## CuLa2O6Pd, (11-20)-oriented film, film thickness ~8 Å
DFT (PBEsol) results
length of lattice vector a: 5.437 angstrom
unit cell dimension b: 7.829 angstrom
average nearest-neighbor distance: 2.027 angstrom
thickness between the outermost atoms: 7.650 angstrom

## Pd4Si4Sr, (100)-oriented film, around 8 Å in thickness, indices relative to the ordered structure's axes, outermost Pd exchanged for Ni
HSE12s+SOC results
computed energy band gap: 0.00 eV

## Ga3Mn2Ti, (100)-oriented film, film thickness ca. 8 Å, Miller indices {110} in the underlying tetragonal lattice, Al substitution at the outermost Ga positions
DFT (r2SCAN) results
remark: doubtful
computed energy band gap: 0.00 eV

## monoclinic ordered MgGe0.5Sn0.25Si0.25N2 (No. 5)
DFT-LDA results
directionally averaged hole effective mass (harmonic mean): 0.676 mₑ

## tetragonal ordered Mg0.4Zn0.6S0.8Se0.2 (No. 119)
PET-MAD-S 1.6 (machine-learned potential) results
K0: 65 GPa

## orthorhombic ordered Ni2Cu2Al0.5In2.5 (No. 38)
PET-OMat-S (machine-learned potential) results
cell volume per atom: 15.0 A^3/atom

## monoclinic ordered W0.5Mo0.5S0.5Se1.5 (No. 10), Bi_Se (site 3 of 3), substitution level 1/12
HSE06+D3(BJ) results
remark: doubtful
net spin magnetization integrated over the cell: 0.251 Bohr magnetons
maximum site-projected spin moment: 0.118 Bohr magnetons

## KNaZnO2 (C2/c), (001) surface, 8.9 Å film
HSE12 results
computed direct band gap: 3.395 eV

## Fe4Ni5Pd4, (100)-oriented film, around 9 Å in thickness, indices relative to the ordered structure's axes, outermost Fe exchanged for Pt
DFT (PBEsol) results
work function: 5.13 eV

## BaIrAlO6 (P312), (11-20) surface, 7.6 Å film
DFT (r2SCAN) results
average nearest-neighbor distance: 1.884 angstrom
separation of the film's two opposite outermost atomic planes: 8.011 angstrom
smallest interatomic separation: 1.687 angstrom

## C40 CrSi2 (P6222), neutral Si vacancy, 27-atom cell
WC results
remark: doubtful: the moment doesn't fit the electron count, so bands are partly filled on this k-mesh
computed E_LUMO − E_HOMO: 0.000 eV

## triclinic CoFe3In4Ti8 (No. 1)
BEEF-vdW results
remark: doubtful: it includes the strain energy of another functional's geometry
formation enthalpy: -0.19 eV/atom